Mo (space group Im-3m), Li on Mo's site at the top of the slip by 1/2[1-11] on (110); r2SCAN (remark: not checked against measurements); E_seg at the site nearest the fault plane, negative for binding -0.499 eV; change in fault energy per 1% of sites, estimated for a dilute random solid solution -21.4 mJ/m²
cubic iridium (space group Fm-3m, no. 225), under a constant hydrostatic tension of 2 GPa, in tension along [100], other stresses relaxed, stress and strain counted from the hydrostatic state; r2SCAN; enthalpy change ΔH at a tensile strain of 1% 2.2 meV atom⁻¹; enthalpy change ΔH at a tensile strain of 2.5% 13.2 meV atom⁻¹; enthalpy change ΔH at a tensile strain of 5% 50.8 meV atom⁻¹; enthalpy change ΔH at a tensile strain of 7.5% 109.0 meV atom⁻¹; enthalpy change ΔH at a tensile strain of 10% 184.0 meV atom⁻¹
zinc-blende GeSi (space group F-43m), Ca on Ge's site; HSE06 (remark: not converged with the cell's size; a charge may not be stable); (0/-1) defect level above the top of the valence band 0.35 eV; (0/-1) defect level below the bottom of the conduction band 0.74 eV; (-1/-2) defect level above the top of the valence band 0.57 eV; (-1/-2) defect level below the bottom of the conduction band 0.52 eV
a-InGaZnO4 obtained at a quenching rate of 3 K ps⁻¹, In atom (with a share of the trapped electrons; neighbours O at 2.14, 2.19, 2.26 and 2.43 Å; nearest metal Ga at 2.67 Å; 2.54 Å from the defect) at interstitial H (charge -1; as a hydroxyl; nearest metals Ga at 2.4 Å, In at 2.5 Å, Zn at 2.6 Å, In at 2.6 Å and Ga at 3.5 Å); r2SCAN (remark: a learned potential made the glass; metals trap two of the electrons, and in HSE06 such forms are almost never as stable as charge +1; includes a lasting rearrangement of the glass); s-electron gain inside the atomic sphere vs. the same atom with no defect 0.12